{"formula": "C2H6Cd", "sg": "P21/c", "xc": "CAM-B3LYP", "calculated lowest direct band-gap energy E_dir [eV]": 7.943}
{"formula": "Ta5WCo6", "sg": "Immm", "case": "at the lattice parameters of Ta5WMo6", "xc": "HSEsol", "average DOS within approximately ±0.4 eV of the Fermi level [states/eV per atom]": 0.370, "electron spin polarization in an energy window around EF [%]": 39.31, "largest atomic spin magnetic moment [μ_B]": 2.001}